Simulation summary

With DFT (r2SCAN), we obtain for Mg2CdSeS2 in #36 a constant-volume temperature coefficient of the bandgap at 300 K of -0.86 meV/K, a fixed-lattice el-ph contribution to ΔE_g(ZPR) of -155 meV and a fixed-lattice el-ph ΔE_g(300 K) including ZPR of -333 meV.
Calculations on barium antimonate in #162 with DFT (r2SCAN) yield a constant-volume temperature coefficient of the bandgap at 300 K of -1.03 meV/K, a fixed-lattice el-ph contribution to ΔE_g(ZPR) of -515 meV and a fixed-lattice el-ph ΔE_g(300 K) including ZPR of -702 meV.